Calculated properties

crystal & system & functional & remark & D(0 K) [eV] \\
\hline
gas-phase dissociation EtPO3H2⁺ → CH3CH2PO2OH + H⁺ & parent molecule: ethylphosphonic acid & ωB97M-V//ωB97X-D3(BJ) & not checked against measurements & 8.28 \\
gas-phase dissociation InMe(SMe)⁺ → In(SMe)⁺ + CH3 & - & ωB97M-V//ωB97X-D3(BJ) & not checked against measurements & 2.45 \\
gas-phase dissociation BMe2(NCO)⁻ → BMe(NCO)⁻ + CH3 & - & ωB97M-V//ωB97X-D3(BJ) & not checked against measurements; the ion is at best metastable & 3.51 \\
the gas-phase dissociation SnH2Cl⁻ → SnHCl⁻ + H & - & ωB97M-V//ωB97X-D3(BJ) & not checked against measurements & 2.74 \\
gas-phase dissociation SiMe(CF3)⁻ → SiMe⁻ + CF3 & - & ωB97M-V//ωB97X-D3(BJ) & not checked against measurements & 3.82 \\
WCl$_{5}$(NCO)⁺ → WCl$_{4}$(NCO)⁺ + Cl (gas phase) & - & ωB97M-V//ωB97X-D3(BJ) & not checked against measurements & 0.53 \\
gas-phase dissociation Cu(hfac)(vtms)⁻ → Cu(vtms) + hfac⁻ & hfac: hexafluoroacetylacetonato, vtms: vinyltrimethylsilane & ωB97M-V//ωB97X-D3(BJ) & not checked against measurements & 2.51 \\
the gas-phase dissociation SeMeBr⁺ → SeBr⁺ + CH3 & - & ωB97M-V//ωB97X-D3(BJ) & not checked against measurements & 3.04 \\
gas-phase dissociation Ru(EtCp)Et(CO)⁻ (rearranged) → RuEt(CO)⁻ + EtCp & - & ωB97M-V//ωB97X-D3(BJ) & not checked against measurements; a ground state's spin is unsure & 4.10 \\
removal of a neutral OH fragment from NiCl(OH)⁺ in vacuum to leave NiCl⁺ & - & ωB97M-V//ωB97X-D3(BJ) & not checked against measurements & 1.94 \\
gas-phase reaction ZrOI2⁻ → ZrI2⁻ + O & - & ωB97M-V//ωB97X-D3(BJ) & not checked against measurements; a ground state's spin is unsure & 8.12 \\
reaction Nb(O)H3⁺(g, rearranged) → NbH3(g) + O⁺(g) & - & ωB97M-V//ωB97X-D3(BJ) & not checked against measurements; a structure keeps a stray imaginary mode & 13.24 \\
gas-phase dissociation Si(CH2Ph)(OMe)3⁺ → Si(CH2Ph)(OMe)2⁺ + OCH3 & - & ωB97M-V//ωB97X-D3(BJ) & not checked against measurements & 2.98 \\
gas-phase dissociation AlMe2(StBu)⁺ → AlMe(StBu)⁺ + CH3 & - & ωB97M-V//ωB97X-D3(BJ) & not checked against measurements & 1.20 \\
the gas-phase dissociation WF4Cl2⁺ → WF3Cl2 + F⁺ & - & ωB97M-V//ωB97X-D3(BJ) & not checked against measurements & 10.48 \\
reaction AlH(OSiH$_{3}$)⁺(g) → Al(OSiH$_{3}$)(g) + H⁺(g) & - & ωB97M-V//ωB97X-D3(BJ) & not checked against measurements & 7.86 \\